Calculated properties

We ran transition-state theory on rev-vdW-DF2//r2SCAN+rVV10 on the reaction CoCp(CO)2 → Co(CO)2* + C5H5* (CoCp(CO)2 = dicarbonyl(cyclopentadienyl)cobalt) at a full inhibitor layer of aniline (bound by aniline → C6H6N* + ½ H2; 5.4 per nm²), less one molecule per cell, on clean (111) surface of copper (1.48 nm² supercell, gas pressure 10 Pa) (remark: not checked against measurements; a product has no bond to the surface, and might desorb; from a constrained structure, not a true saddle; the inhibitors move aside, over an unknown barrier; the product can fall back, so it assumes a further step that takes 1 s; with estimated vibrations) and found that its log10 of the net rate per site in s⁻¹, ignoring competing reactions (150 °C) is -37.4, its log10 of the net rate per site in s⁻¹, ignoring competing reactions (250 °C) is -31.9 and its log10 of the net rate per site in s⁻¹, ignoring competing reactions (350 °C) is -28.9.